γ-Si₃N₄ (space group Fd3̄m), +1.5% (001) biaxial strain / r²SCAN+D3(BJ) / mean electron effective mass: 0.38 electron masses [experimental value: Si3N4 (amorphous): electron mass 0.5 m_e (film, approximate value)]